{"formula": "bare Mo(110) surface", "case": "reaction Mo(PhEt)2 → C16H19Mo* + H* (by C-H scission; Mo(PhEt)2 = bis(ethylbenzene)molybdenum), A = 1.12 nm² per cell", "xc": "optB88-vdW//r²SCAN+rVV10", "remark": "r2SCAN+rVV10 missed its lab check on barriers; a lower path may exist; a structure isn't fully relaxed; crowded by its periodic images", "ΔE_TS (vs. separated reactants) [eV]": -2.86}
{"formula": "bare Ru(0001)", "case": "reaction Ru(chd)(CO)3 → Ru(chd)(CO)2* + CO* (Ru(chd)(CO)3 = tricarbonyl(1,3-cyclohexadiene)ruthenium) at a full inhibitor layer of 3-hexyne (bound by hexyne → C6H9* + ½ H2; 3.2 per nm²), less one molecule per cell,, 1.57 nm² cell", "xc": "optB88-vdW//r²SCAN+rVV10", "remark": "not checked against measurements; other bonds change too; the inhibitors move aside, over an unknown barrier; the top may be a constrained point on the way into the layer", "ΔE_TS (vs. separated reactants) [eV]": -0.02, "inhibitor-induced shift in transition-state energy (inhibited minus uninhibited surface, each at its best site) [eV]": 3.21}
{"formula": "amorphous SiO2 with 4.1 OH per nm²", "case": "reaction O-H* + Ru(EtCp)2 → O-Ru(EtCp)* + EtCpH (Ru(EtCp)2 = bis(ethylcyclopentadienyl)ruthenium) at a full inhibitor layer of trimethoxy(propyl)silane (bound by Si(nPr)(OMe)3 + H* → SiC5H13O2* + CH4O; 2.8 per nm²), 1.45 nm² cell", "xc": "optB88-vdW//r²SCAN+rVV10", "remark": "not checked against measurements; from a constrained structure, not a true saddle; one patch of a glass that a learned potential made; the slab has a lower form", "ΔE_TS (vs. separated reactants) [eV]": 5.92, "transition-state energy relative to the adsorbed state [eV]": 6.78}
{"formula": "amorphous Si3N4 with 4.3 NH2 and 4.3 NH per nm²", "case": "reaction [C5H7O2]* + Hf(OiPr)4 → OiPr* + [C5H7O2]Hf(OiPr)3 (Hf(OiPr)4 = tetraisopropoxohafnium) at a full inhibitor layer of acetylacetone (enol) (bound by Hacac + NH2* → C5H7O2* + NH3; 3.4 per nm²), less one molecule per cell,, 1.16 nm² cell", "xc": "rev-vdW-DF2//r²SCAN+rVV10", "remark": "not checked against measurements; its edge-sharing tetrahedra may be unusually reactive; one patch of a glass that a learned potential made; the slab has a lower form", "ΔE_TS (vs. separated reactants) [eV]": 1.88, "energy of the adsorbed products relative to the separated reactants [eV]": -0.38, "reaction energy including product desorption, relative to the separated reactants [eV]": -0.50}